First-principles data

formula; symmetry; theory; resistivity at 300 K of a square wire 8 nm wide in r2SCAN [μΩ cm]
YSc2O4; Cmcm; r2SCAN; 35.2
B3 V2; #63; r2SCAN; 20.4